Crystal, Space group, Theory, Mean free path of electrons at 300 K [nm]
magnesium palladium telluride MgPd5Te2, I4/mmm, "phonons alone in PBEsol, at 300 K", 5.0
Sc12C5S7, P-31m, "phonons alone in PBEsol, at 300 K", 11.2
rhenium osmium boride Re2OsB6, P63/mmc, "phonons alone in PBEsol, at 300 K", 20.5
gamma-MoC, P-6m2, "phonons alone in PBEsol, at 300 K", 23.3